DFT results

When tetragonal (P42/nmc) Hf0.5Zr0.5O2 with Mn on 9.38% of the cation sites and compensating vacancies on 4.69% of the O sites (stress-free, one quasi-random Zr15Hf14Mn3O61 cell) is calculated with DFT (LDA) (remark: the same calculation in r2SCAN+rVV10 missed its lab check; the tetragonal cell is distorted, and is tetragonal only on average; an electronic state is unsure), the energy difference from the polar Pca2_1 phase, E − E(Pca2_1) is -31.3 meV per formula unit.

We ran DD-RSH-CAM on interstitial Al in 2H-WS2 in P63/mmc (remark: a lower state may be missing; this method missed its lab check on levels) and found that its no-phonon line energy for electron trapping by the defect in charge state +2 is 1.28 eV, its reorganisation energy λ for electron capture by a centre of charge +2 is 0.04 eV, its peak emission energy E_em for electron capture at charge +2 (if radiative) is 1.24 eV and its full width at half maximum of the emission band at 300 K for electron capture at charge +2 is 0.11 eV.

When the reaction S(surface) + H2O(g) → O(surface) + H2S(g) on MoS₂ monolayer with O on 5.7 S sites per nm² (A = 1.40 nm² per surface cell) is calculated with r2SCAN+rVV10 (remark: not checked against measurements), the average reaction energy from zero to this coverage is 1.24 eV and the average ΔE of reaction over the coverage range from 2.9 per nm² to the present coverage is 1.32 eV.

We ran DFT-r2SCAN on a Zn atom (with a share of the trapped electrons; neighbours O at 1.96, 2.00 and 2.18 Å; nearest metal Zn at 2.55 Å; 4.4 Å from the defect) at an O vacancy holding one H (charge -1; as H on metal; the missing O was bonded to 1 In, 2 Ga and 1 Zn; nearest metals Ga at 1.8 Å, Ga at 2.1 Å, In at 2.3 Å, Zn at 2.4 Å and In at 3.7 Å) in amorphous form of InGaZnO₄ (remark: not checked against measurements; a learned potential made the glass; metals trap two of the electrons, and in HSE06 such forms are almost never as stable as charge +1; without the cell's charged background, about 0.2 eV higher per unit of positive charge; with the core hole its sign may differ) and found that its initial-state chemical shift of the Zn 1s binding energy from its mean in the defect-free film is 0.66 eV and its Zn 1s binding energy shift without final-state effects, relative to the same atom in the absence of the defect is 0.30 eV.